Within r2SCAN+rVV10, orthorhombic HgCdTe<sub>2</sub> (mercury cadmium telluride) (Pmn2<sub>1</sub>) is found to have a c<sub>v</sub> at 298 K of 0.172 kJ/(kg K). cubic Cs<sub>2</sub>NaAgF<sub>6</sub> (cesium sodium silver fluoride) (Fm-3m) was studied in r2SCAN meta-GGA, where its c<sub>v</sub> at 298 K equals 0.447 kJ/(kg K). Mn<sub>2</sub>SiS<sub>4</sub> olivine was studied in r2SCAN meta-GGA, where its c<sub>v</sub> at 298 K equals 0.576 kJ/(kg K). triclinic In<sub>2</sub>O(PO<sub>4</sub>) (P-1) was studied in r2SCAN meta-GGA, where its c<sub>v</sub> at 298 K equals 0.413 kJ/(kg K). Ca2CdTeO6 (P21/c) was studied in r2SCAN meta-GGA, where its c<sub>v</sub> at 298 K equals 0.471 kJ/(kg K). Within r2SCAN+U, monoclinic VP<sub>2</sub>O<sub>7</sub> (P2<sub>1</sub>) is found to have a c<sub>v</sub> at 298 K of 0.688 kJ/(kg K). monoclinic ZnSn<sub>2</sub>F<sub>6</sub> (zinc tin fluoride) (P2<sub>1</sub>/c) was studied in r2SCAN meta-GGA, where its c<sub>v</sub> at 298 K equals 0.478 kJ/(kg K). trigonal La<sub>6</sub>MnGe<sub>2</sub>S<sub>14</sub> (P3) was studied in r2SCAN meta-GGA, where its c<sub>v</sub> at 298 K equals 0.356 kJ/(kg K).